When TlHHfF6 (space group P1) is calculated with DFT (PBEsol), the Hill-averaged shear modulus G_H is 3.47 GPa, the polycrystalline Young's modulus (Hill) is 8.92 GPa, the polycrystalline Poisson's ratio ν (Hill average) is 0.286, the longitudinal acoustic velocity (polycrystalline average) is 1.515 km s⁻¹ and the polycrystalline shear wave velocity is 0.829 km s⁻¹.
We ran AM05 on CsRb2NbSe3Te (space group Cm) (uniaxial [010] strain of +1%) and found that its strain energy per atom is 0.121 meV/atom and its axial stress under uniaxial loading (tensile positive) is 0.116 GPa.
We ran DFT (LDA) on AgCuMgSnTe4 (space group I-4) (uniaxial [001] strain of -1%) and found that its atomic volume is 30.5 Å³ per atom.
We ran DFT (LDA) on thortveitite-type Sc2Ge2O7 (remark: doubtful: it includes the strain energy of another functional's geometry) and found that its heat of formation is -2.83 eV/atom.
We ran PET-OMat-S (machine-learned potential) on HgAlPSe (space group R3m) and found that its bulk modulus is 60 GPa.
We ran DFT (LDA) on Ir6Zn3ZrAl2 (space group Immm) (remark: doubtful: it includes the strain energy of another functional's geometry) and found that its ΔH_mix relative to Ir2ZnAl (Fm-3m) and Ir2ZnZr (Fm-3m) is -8.982 meV/atom.
We ran GAM on Ba2Pd2TeSe (space group C2/m) and found that its ΔH_mix relative to BaPdTe (P63/mmc) and BaPdSe (P63/mmc) is 6.269 meV/atom.
We ran hybrid DFT (HSE06) on RbAgAu2Se2 (space group C2/m) (on the lattice of CsAgAu2Se2) and found that its calculated bandgap is 2.31 eV.